Calculated properties

Within r²SCAN, Au1 F4 (space group Fdd2) is found to have an elastic modulus c11 of 52.1 GPa, an elastic modulus c12 of 40.5 GPa, an elastic modulus c13 of 12.7 GPa, an elastic modulus c22 of 62.3 GPa, an elastic modulus c23 of 16.5 GPa and an elastic modulus c33 of 36.6 GPa. Within r²SCAN+rVV10, Na3 Np2 Sb1 Te6 (space group C2/m) is found to have a highest spin moment in any atom-centred sphere of 3.85 Bohr magnetons. Nb1 O6 Pb1 U1 (space group P-31c) was studied in r²SCAN+U, where its U atomic magnetic moment μ(U) equals 0.90 Bohr magnetons. V6FeRu (space group Cmmm) was studied in r²SCAN, where its V-3d N(E_F) per eV per V atom equals 0.54, its Fe-3d N(E_F) per eV per Fe atom equals 0.50 and its Ru-4d N(E_F) per eV per Ru atom equals 0.23. La3Y2ScTe6 (space group C2/m) was studied in r²SCAN+rVV10, where its plasma frequency ω_p equals 4.33 eV, its v_F,rms equals 5.81 ×10⁵ m/s, its interconnect figure of merit ρλ equals 16.2 ×10⁻¹⁶ Ω m², its lowest plasma frequency ω_p equals 4.21 eV, its ω_p,max equals 4.53 eV and its best-axis ρλ equals 15.0 ×10⁻¹⁶ Ω m². Ca1 Cd1 Ge1 (space group P-62m) was studied in r²SCAN, where its ρ × λ (worst axis) equals 351 ×10⁻¹⁶ Ω m². BaZnSe2 (space group P42/m) was studied in r²SCAN+rVV10, where its electron DOS mass m_de equals 0.33 m_e, its N_c at 300 K equals 4.7e+18 cm⁻³, its spacing of the two lowest CBs equals 0.84 eV, its effective mass of a hole (m*_h) equals 0.80 m_e, its hole DOS effective mass equals 0.79 m_e and its valence-band effective DOS at 300 K equals 1.7e+19 cm⁻³. Within r²SCAN+rVV10, Ba6As2IBr3 (space group C2/m) is found to have a principal component of the electric field gradient at the arsenic site of 1.98 ×10²¹ V/m², an electric field gradient asymmetry η at the arsenic nucleus of 0.88, a magnitude of e²qQ/h at the As site of 14.9 MHz, a max. NQR freq. (As) of 8.38 MHz, a principal component of the electric field gradient at the iodine site of 2.73 ×10²¹ V/m² and an electric field gradient asymmetry η at the iodine nucleus of 0.54.